Simulation summary

Task: estimate the PBE result for hcp Ag (P63/mmc) (-0.5% biaxial strain in the (0001) plane) (remark: doubtful).
Answer: E_strained − E_unstrained 0.545 meV per atom

Task: estimate the LDA result for CsMgBr3 (caesium magnesium bromide) (P6_3/mmc).
Answer: mean atomic volume 30.2 A^3/atom

Task: estimate the PBEsol result for TaMoCAs (P3m1).
Answer: DOS near EF (about ±0.2 eV) 0.383 states/eV per atom, ⟨vF⟩ 3.119 10⁵ m/s, GH 140.1 GPa, Hill-averaged Young's modulus 354.0 GPa, elastic stiffness c11 361.3 GPa and elastic stiffness c12 175.7 GPa

Q: What does PBEsol give for Al2N (I4_1/amd)?
A: The ρ0λ along c is 20.91 10⁻¹⁶ Ω m².

Task: estimate the PET-OMAD-S (machine-learned potential) result for CsLaS2 (R-3m).
Answer: θD from the mean sound velocity 208.8 K

Q: What does SCAN give for half-Heusler TiNiSn (F-43m)?
A: The heat of formation is -0.68 eV per atom.

Task: estimate the r2SCAN result for rock-salt CaSe (Fm-3m) (at 3 GPa).
Answer: electron effective mass m* 0.38 m_e

Task: estimate the PBE result for 3C-SiC (F-43m) (at 4 GPa).
Answer: Poisson's ratio νH in the Hill approximation 0.173, longitudinal acoustic velocity (polycrystalline average) 12.22 km s⁻¹, vt (polycrystal) 7.684 km s⁻¹ and θD from the mean sound velocity 1157 K
As measured, SiC (3C (β), F-43m) at ambient pressure has a Poisson's ratio of 0.14. As measured, SiC (3C, F-43m) at ambient pressure has a Debye temperature of 1200 K (300 K). As measured, SiC (cubic, F-43m) at ambient pressure has a longitudinal speed of sound of 11.2 km/s. As measured, SiC (phase not stated) at ambient pressure has a transverse speed of sound of 7.57 km/s (typical polycrystalline ceramic, density 3.16 g/cm3).

Q: What does PBEsol give for wurtzite magnesium telluride (P6_3mc) (remark: doubtful)?
A: The linear thermal expansivity along c at 300 K is 0.399 ×10⁻⁶ K⁻¹.

Task: estimate the PBEsol result for beta-MgPd3 (Pm-3m).
Answer: density 9.572 g/cm^3, average nearest-neighbor distance 2.762 Å, unit cell dimension a 3.906 Å and average distance from the Mg site to its 12 nearest neighbors 2.762 Å

Q: What does PET-MAD-S 1.6 (machine-learned potential) give for PdAgSnSb (P3m1)?
A: The bulk elastic modulus is 71 GPa.

Task: estimate the r2SCAN result for AuCu3-type LaPd3 (biaxially strained by -3.6% in the (001) plane, cell otherwise fixed) (remark: without LO-TO splitting).
Answer: maximum zone-center phonon frequency (no LO-TO splitting) 182 cm-1